DFT results

| Compound | Symmetry | Case | Theory | Result |
|---|---|---|---|---|
| CaF2-type Ga₂Pt | - | +2.25% shear, axes [110] and [001] | DFT-r2SCAN | density of states N(E) averaged over approximately E_F ± 0.2 eV 0.358 states/eV per atom; average Fermi velocity 11.17 10⁵ m/s; intraband plasma frequency ω_p (isotropic average) 8.475 eV; direction-averaged resistivity scaling figure of merit (ρ_0λ) 8.149 10⁻¹⁶ Ω m²; E(ε) − E(0) 1.024 meV atom⁻¹; shear stress 0.729 GPa |
| ZrHg3 | Pm-3m | - | DFT (LDA) | density of states N(E) averaged over approximately E_F ± 0.2 eV 0.816 states/eV per atom; average Fermi velocity 4.014 10⁵ m/s |
| Pt₂RhIr | P3m1 | at the lattice parameters of IrRhAl₂ | DFT-r2SCAN | density of states N(E) averaged over approximately E_F ± 0.2 eV 1.387 states/eV per atom; average Fermi velocity 3.350 10⁵ m/s; intraband plasma frequency ω_p (isotropic average) 6.272 eV; intraband plasma frequency ω_p (E ∥ ab) 6.635 eV; bare c-axis plasma frequency ω_p,c 5.474 eV; direction-averaged resistivity scaling figure of merit (ρ_0λ) 5.526 10⁻¹⁶ Ω m² |
| cubic ZrC | - | - | DFT-r2SCAN | density of states N(E) averaged over approximately E_F ± 0.2 eV 0.133 states/eV per atom |
| LaP | P63/mmc | - | DFT (LDA) | density of states N(E) averaged over approximately E_F ± 0.2 eV 0.151 states/eV per atom; average Fermi velocity 3.451 10⁵ m/s |
| L12 In₃Y | - | biaxially strained by +1.5% in the (001) plane, cell otherwise fixed | DFT-r2SCAN | density of states N(E) averaged over approximately E_F ± 0.2 eV 0.421 states/eV per atom; average Fermi velocity 7.699 10⁵ m/s; intraband plasma frequency ω_p (isotropic average) 6.420 eV; intraband plasma frequency ω_p (E ∥ ab) 6.280 eV; bare c-axis plasma frequency ω_p,c 6.689 eV; direction-averaged resistivity scaling figure of merit (ρ_0λ) 11.50 10⁻¹⁶ Ω m² |
| face-centered cubic Zr | - | - | DFT-PBEsol | density of states N(E) averaged over approximately E_F ± 0.2 eV 1.418 states/eV per atom; average Fermi velocity 5.114 10⁵ m/s; intraband plasma frequency ω_p (isotropic average) 6.886 eV; direction-averaged resistivity scaling figure of merit (ρ_0λ) 5.686 10⁻¹⁶ Ω m² |
| InNa | Fd3̄m | - | LDA (VWN) | density of states N(E) averaged over approximately E_F ± 0.2 eV 0.244 states/eV per atom; average Fermi velocity 7.650 10⁵ m/s |
| Ag₂Na | Fd3̄m | biaxially strained by +1.5% in the (001) plane, cell otherwise fixed | DFT-PBE | density of states N(E) averaged over approximately E_F ± 0.2 eV 0.278 states/eV per atom; E(ε) − E(0) 3.098 meV atom⁻¹; average in-plane normal stress (+ tensile, − compressive) 1.486 GPa |
| W₂ZrHfN₄ | I4̄m2 | at the lattice parameters of HfZrTi₂N₄ | DFT-PBEsol | density of states N(E) averaged over approximately E_F ± 0.2 eV 0.491 states/eV per atom |
| MoTaCO | P3m1 | - | DFT-r2SCAN | density of states N(E) averaged over approximately E_F ± 0.2 eV 0.503 states/eV per atom; average Fermi velocity 3.836 10⁵ m/s |
| VTaC₂ | P6̄m2 | at the lattice parameters of TaNbC₂ | r2SCAN+SOC | density of states N(E) averaged over approximately E_F ± 0.2 eV 0.608 states/eV per atom; average Fermi velocity 4.129 10⁵ m/s |